Calculated properties

orthorhombic NbMoN$_{2}$ [Imm2, no. 44], biaxial ε$_{∥}$ = +3%, (001) plane | DFT (LDA) | N(E) within ~0.2 eV of E$_{F}$: 0.380 states/eV per atom
layered LiNiO$_{2}$ [R$\bar{3}$m, no. 166], biaxial ε$_{∥}$ = +2.4%, (0001) plane | DFT-PBE | N(E) within ~0.2 eV of E$_{F}$: 0.577 states/eV per atom | mean Fermi velocity ⟨v$_{F}$⟩: 1.561 10⁵ m/s | spin polarization P close to the Fermi level: 99.99 % | maximum site-projected spin moment: 0.788 Bohr magnetons | strain energy: 9.714 meV/atom | direction-averaged in-plane stress σ$_{ip}$ (positive for tension): 7.330 GPa
tetragonal MgCdCu$_{2}$O$_{4}$ [P4mm, no. 99] | r²SCAN+rVV10 | N(E) within ~0.2 eV of E$_{F}$: 0.229 states/eV per atom
tetragonal VTiTaC$_{3}$ [I4mm, no. 107], biaxial ε$_{∥}$ = +1.6%, (001) plane | DFT-PBEsol | N(E) within ~0.2 eV of E$_{F}$: 0.443 states/eV per atom | strain energy: 11.24 meV/atom | direction-averaged in-plane stress σ$_{ip}$ (positive for tension): 10.89 GPa
Pd3Ni3GeSi2 [P-6] | DFT-r2SCAN | N(E) within ~0.2 eV of E$_{F}$: 0.244 states/eV per atom
trigonal WNb$_{2}$C$_{3}$ [P$\bar{3}$m1, no. 164], P = 7.5 GPa | DFT-PBE | N(E) within ~0.2 eV of E$_{F}$: 0.401 states/eV per atom
tetragonal YGaN$_{2}$ [P4/mmm, no. 123] | DFT-PBEsol (remark: doubtful) | N(E) within ~0.2 eV of E$_{F}$: 0.137 states/eV per atom
monoclinic Zr$_{2}$Ti$_{3}$N$_{5}$ [C2/m, no. 12] | DFT-r2SCAN | N(E) within ~0.2 eV of E$_{F}$: 0.409 states/eV per atom